KU2S6 in R32 / r²SCAN (remark: the magnetic order is undecided) / magnetic moment 0.1 Bohr magnetons per atom
CrIr2V3O12 in Imma / r2SCAN+U (remark: the magnetic order is undecided) / magnetic moment 0.2 Bohr magnetons per atom
rock-salt InSe in Fm-3m / r2SCAN+rVV10 / magnetic moment 0.0 Bohr magnetons per atom
Rb3Ag in C2/m / r²SCAN / magnetic moment 0.0 Bohr magnetons per atom
RhIr2 in Pnma / HSE / magnetic moment 0.0 Bohr magnetons per atom
CsNiO2 in C2/m / r2SCAN+U (remark: the magnetic order is undecided) / magnetic moment 0.2 Bohr magnetons per atom
Cs2Co3CuAs4 in C222 / r²SCAN / magnetic moment 0.0 Bohr magnetons per atom
Ba8Pb3Bi4PtO24 in R-3 / r2SCAN+rVV10 (remark: the magnetic order is undecided) / magnetic moment 0.0 Bohr magnetons per atom
Ni2(SeO3)Cl2 in Pnma / r2SCAN+U / magnetic moment 0.0 Bohr magnetons per atom
ZnSnSb2 in I-42d / r2SCAN+rVV10 / magnetic moment 0.0 Bohr magnetons per atom
BaLa2Se4 in I-42d / HSE / magnetic moment 0.0 Bohr magnetons per atom
Mn2Al9C5N in P3m1 / r²SCAN / magnetic moment 0.0 Bohr magnetons per atom